Simulation summary

crystal  space group  case  functional  remark  result
pair of neutral Se and Pd atoms in vacuum  -  spin-polarized (unrestricted), lowest state found  scalar-relativistic Hartree-Fock  unlike r2SCAN's  twice the total spin projection (2S_z) at 0.3 Å 2; twice the total spin projection (2S_z) at 0.4 Å 0.00; twice the total spin projection (2S_z) at 1 Å 0.00
NH3/GaN(10-10)-(NH2,H) with one NH2 on every top Ga and one H on every top N  -  molecular adsorption, coverage 1.01 nm⁻²  r2SCAN+rVV10  -  distortion energy of the surface on adsorption 0.04 eV; adsorbate strain energy (distortion/interaction analysis) 0.00 eV; adsorbate-surface interaction energy relative to the deformed fragments -0.45 eV; E_c^nl contribution to E_ads -0.11 eV; change in zero-point energy upon adsorption 0.06 eV; maximum harmonic frequency of the adsorbate 3570 cm-1
Si(100)-(2×1) bearing one H and one OH per dimer, with the OH groups lined up along one side of the row  -  etch step (*Si)2(*SiH)Si(OH) + H2O(g) → (*Si)(*SiH)Si(OH)2 + *SiH (H2O breaking the Si-Si back bond), 1.18 nm² surface cell  transition-state theory on HSE06-D3(BJ)//r2SCAN+rVV10  r2SCAN+rVV10 missed its lab check on barriers  log10(rate/s⁻¹) per free site, from the gas at 1 Torr and 25 °C -14.6; log10(rate/s⁻¹) per free site, from the gas at 1 Torr and 250 °C -7.6; log10(rate/s⁻¹) per free site, from the gas at 1 Torr and 600 °C -3.7; log10 k_ads→TS (s⁻¹) at 25 °C, adsorbed state as reactant -14.1; log10 k_ads→TS (s⁻¹) at 250 °C, adsorbed state as reactant -2.7; log10 k_ads→TS (s⁻¹) at 600 °C, adsorbed state as reactant 3.3
gas-phase silylation reaction SiHCl3 + Si2H6 → SiH3SiCl3 + SiH4  -  -  CCSD(T)//ωB97X-D3(BJ)  not checked against measurements  298 K reaction enthalpy -1.6 kJ/mol
gaseous Ru(C6H6)(tmm)  -  10 Pa in 100 Pa of N2, tmm: trimethylenemethane  unimolecular rate theory on ωB97M(2)//PBE0-D3(BJ)  the same calculation in ωB97M-V missed its lab check on main-group rates; far from the other functionals  log k upper limit (base 10, k in s⁻¹) for total one-step unimolecular decomposition at 100 °C -28.7; log k upper limit (base 10, k in s⁻¹) for total one-step unimolecular decomposition at 200 °C -18.7; log k upper limit (base 10, k in s⁻¹) for total one-step unimolecular decomposition at 300 °C -12.2; log k upper limit (base 10, k in s⁻¹) for total one-step unimolecular decomposition at 400 °C -7.6; conservative (lower-bound) decomposition temperature, total one-step unimolecular rate of 0.01 s⁻¹ 585 °C
otherwise H-covered 4H-SiC(000-1) with bilayer steps  -  reaction SiH3* + H* → SiH2* + H2(g) (elimination from an adsorbed fragment; the group's H leaves with the other site's H) at an atom of a step's edge and the lower terrace's nearest (Si-SiH3 and C-H), 2.62 nm² cell  ωB97M-V//r2SCAN+rVV10  not checked against measurements  energy of reaction to the separated products 0.88 eV; surface reaction energy excluding product desorption 0.82 eV; energy of desorption of the gaseous product 0.06 eV
clean Ge(001)-2×1  -  reaction NH3(g) → NH2* + H* (dissociative adsorption) at neighbouring atoms of two dimers in one row (bare Ge and bare Ge), 2.56 nm² cell  rev-vdW-DF2//r2SCAN+rVV10  not checked against measurements  pre-reaction adsorption energy, negative when bound -1.01 eV; energy change on going from the separated reactants to the product -0.48 eV
clean ruthenium (0001) surface  -  reaction [C7H5O]* + HfCp(NMe2)3 → NMe2* + [C7H5O]Hf(C5H5)(NMe2)2* (HfCp(NMe2)3 = (cyclopentadienyl)tris(dimethylamido)hafnium) at a full inhibitor layer of benzaldehyde (bound by benzaldehyde → C7H5O* + ½ H2; 2.5 per nm²), surface cell area 1.57 nm², p = 10 Pa  transition-state theory on rev-vdW-DF2//r2SCAN+rVV10  not checked against measurements; a higher saddle may lie on the way; a surface atom is drawn up, over an unknown barrier; from a constrained structure, not a true saddle; with estimated vibrations  log10 of the surface reaction rate constant relative to the adsorbed state, k in s⁻¹, T = 250 °C -12.6
BHN(CH3)2(ads) → BN(CH3)2(ads) + H(ads) on the Mo(110) surface  -  -  harmonic transition-state theory on rev-vdW-DF2  this method missed its lab check on barriers  log10(k_1/s⁻¹), forward step, T = 200 °C 10.3; log10(k_1/s⁻¹), forward step, T = 300 °C 10.9; log10(k_1/s⁻¹), forward step, T = 400 °C 11.2; log₁₀(k_−1/s⁻¹), reverse step, per site with θ = 1 for each reacting adsorbate, T = 300 °C 10.0
W  No. 229  freestanding 1.11-nm-thick (100)-oriented thin film, 7-atomic-layer film with current flowing along [001] at 300 K  PBEsol + non-self-consistent spin-orbit coupling on rescaled r2SCAN geometries  not checked against measurements; the relaxation wasn't fully converged; functionals differ widely on its moments  width-normalized ballistic conductance at ΔE_F = -0.2 eV 7.46 G₀/nm; width-normalized ballistic conductance at ΔE_F = -0.1 eV 8.87 G₀/nm; width-normalized ballistic conductance at ΔE_F = +0.1 eV 8.98 G₀/nm; width-normalized ballistic conductance at ΔE_F = +0.2 eV 10.4 G₀/nm
perovskite phase of SrTiO3  -  P-1 film in (111) orientation, strained -0.5% along both in-plane directions, a ≤ b ≤ c in the pseudocubic basis  r2SCAN+rVV10  not checked against measurements; its symmetry isn't settled  a-axis length 3.884 angstrom; lattice parameter b 3.887 angstrom; lattice parameter c 3.893 angstrom; formula-unit volume 58.77 Å3; average inter-octahedral bond angle at the shared anions 173.3 degrees; maximum deviation of the cell angles from 90° 0.4 degrees
C  Fd-3m  Cu on C's site, charge -2, spin 1/2, about Cs symmetry, nucleus: C with 4 C at 1.53 to 1.55 Å, 3.87 Å from the atom with the most spin, mean of 2 alike  PBEsol on HSE06 geometries  -  isotropic ¹³C hyperfine coupling constant 17.8 MHz; dipolar part of the ¹³C hyperfine interaction, (A∥ − A_iso)/2 1.75 MHz; Voronoi atomic spin population ρ 0.014 electrons